formula	system	method	remark	result
amorphous SiO2 with 4.1 OH per nm²	reaction O-H* + RuCp2 → O-Ru(C5H5)* + CpH (RuCp2 = bis(cyclopentadienyl)ruthenium) at a full inhibitor layer of butylphosphonic acid (bound by BuPO3H2 + OH* → PC4H10O3* + H2O; 3.4 per nm²), 1.45 nm² cell, gas at 10 Pa	transition-state theory on HSE06-D3(BJ)//r²SCAN+rVV10	not checked against measurements; a structure isn't fully relaxed; from a constrained structure, not a true saddle; one patch of a glass that a learned potential made; the final products' energy is unknown; the slab has a lower form; with estimated vibrations	log10 of the net rate per site in s⁻¹ at 150 °C, ignoring competing reactions -77.1; log10 of the net rate per site in s⁻¹ at 250 °C, ignoring competing reactions -62.5; log10 of the net rate per site in s⁻¹ at 350 °C, ignoring competing reactions -52.6
clean tungsten (110) surface	reaction [C5H4N]* + Hf(NEtMe)4 → NEtMe* + [C5H4N]Hf(NEtMe)3* (Hf(NEtMe)4 = tetrakis(ethylmethylamido)hafnium) at a full inhibitor layer of pyridine (bound by pyridine → C5H4N* + ½ H2; 4.7 per nm²), less one molecule per cell,, 1.48 nm² surface unit cell, gas-phase pressure of 10 Pa	transition-state theory on optB88-vdW//r²SCAN+rVV10	not checked against measurements; from a constrained structure, not a true saddle; the product can fall back, so it assumes a further step that takes 1 s; with estimated vibrations	log10 of the net rate per site in s⁻¹ at 150 °C, ignoring competing reactions -34.3; log10 of the net rate per site in s⁻¹ at 250 °C, ignoring competing reactions -31.6; log10 of the net rate per site in s⁻¹ at 350 °C, ignoring competing reactions -29.8
clean (100)-oriented TiN surface	reaction IiPr → C9H15N2* + H* (by C-H scission, with the H going to the surface's N; IiPr = 1,3-diisopropylimidazol-2-ylidene), 1.16 nm² surface unit cell, gas-phase pressure of 10 Pa	transition-state theory on optB88-vdW//r²SCAN+rVV10	r2SCAN+rVV10 missed its lab check on sticking probabilities; crowded by its periodic images; the product can fall back, so it assumes a further step that takes 1 s; with estimated vibrations	log10 of the net rate per site in s⁻¹ at 150 °C, ignoring competing reactions -10.6; log10 of the net rate per site in s⁻¹ at 250 °C, ignoring competing reactions -8.8; log10 of the net rate per site in s⁻¹ at 350 °C, ignoring competing reactions -7.7; log10 of the net rate per site in s⁻¹ at 450 °C, ignoring competing reactions -8.3
a-Ta2O5 slab with 4.7 surface OH per nm²	reaction Mo(CO)6 → Mo(CO)5* + CO, 1.27 nm² surface unit cell, gas-phase pressure of 10 Pa	transition-state theory on optB88-vdW//r²SCAN+rVV10	r2SCAN+rVV10 missed its lab check on sticking probabilities; one patch of a glass that a learned potential made; the slab has a lower form	log10 of the net rate per site in s⁻¹ at 150 °C, ignoring competing reactions -5.2; log10 of the net rate per site in s⁻¹ at 250 °C, ignoring competing reactions -4.3; log10 of the net rate per site in s⁻¹ at 350 °C, ignoring competing reactions -3.7; log10 of the net rate per site in s⁻¹ at 450 °C, ignoring competing reactions -3.2
bare Co(0001)	reaction [C5H7O2]* + HfCl4 → Cl* + [C5H7O2]HfCl3* at a full inhibitor layer of acetylacetone (enol) (bound by Hacac → C5H7O2* + ½ H2; 2.7 per nm²), 1.47 nm² cell, gas at 10 Pa	transition-state theory on r²SCAN+rVV10	not checked against measurements; from a constrained structure, not a true saddle; the product can fall back, so it assumes a further step that takes 1 s; with estimated vibrations	log10 of the net rate per site in s⁻¹ at 150 °C, ignoring competing reactions -0.2; log10 of the net rate per site in s⁻¹ at 250 °C, ignoring competing reactions -2.5; log10 of the net rate per site in s⁻¹ at 350 °C, ignoring competing reactions -4.1
bare WC(0001), ending in W	reaction SiMe3(NMe2) → SiMe3* + NMe2* (SiMe3(NMe2) = (dimethylamino)trimethylsilane), 0.88 nm² surface unit cell, gas-phase pressure of 10 Pa	transition-state theory on rev-vdW-DF2//r²SCAN+rVV10	this method missed its lab check on sticking probabilities; a higher saddle may lie on the way; a lower, reacted state exists; an unconfirmed saddle; crowded by its periodic images; with estimated vibrations	log10 of the net rate per site in s⁻¹ at 150 °C, ignoring competing reactions 2.6; log10 of the net rate per site in s⁻¹ at 250 °C, ignoring competing reactions 1.3; log10 of the net rate per site in s⁻¹ at 350 °C, ignoring competing reactions 0.2; log10 of the net rate per site in s⁻¹ at 450 °C, ignoring competing reactions -1.7
a-Si3N4 with an areal density of 4.3 per nm² for NH2 and 4.3 per nm² for NH	reaction N-H* + SiH2(NEt2)2 → N-SiH(NEt2)2* + H2 (SiH2(NEt2)2 = bis(diethylamino)silane), 2.33 nm² surface unit cell, gas-phase pressure of 10 Pa	transition-state theory on ωB97M-V//r²SCAN+rVV10	r2SCAN+rVV10 missed its lab check on sticking probabilities; its edge-sharing tetrahedra may be unusually reactive; one patch of a glass that a learned potential made; the slab has a lower form; with estimated vibrations	log10 of the net rate per site in s⁻¹ at 150 °C, ignoring competing reactions -10.0; log10 of the net rate per site in s⁻¹ at 250 °C, ignoring competing reactions -8.7; log10 of the net rate per site in s⁻¹ at 350 °C, ignoring competing reactions -7.7; log10 of the net rate per site in s⁻¹ at 450 °C, ignoring competing reactions -7.0
clean ruthenium (0001) surface	reaction Hf(OtBu)4 → Hf(OtBu)3* + OtBu* (Hf(OtBu)4 = tetrakis(tert-butoxo)hafnium) at a full inhibitor layer of acetic acid (bound by AcOH → C2H3O2* + ½ H2; 7.6 per nm²), 1.57 nm² surface unit cell, gas-phase pressure of 10 Pa	transition-state theory on r²SCAN+rVV10	not checked against measurements; a surface atom is drawn up, over an unknown barrier; from a constrained structure, not a true saddle; the final products' energy is unknown; the inhibitors move aside, over an unknown barrier; with estimated vibrations	log10 of the net rate per site in s⁻¹ at 150 °C, ignoring competing reactions -83.7; log10 of the net rate per site in s⁻¹ at 250 °C, ignoring competing reactions -68.7; log10 of the net rate per site in s⁻¹ at 350 °C, ignoring competing reactions -58.5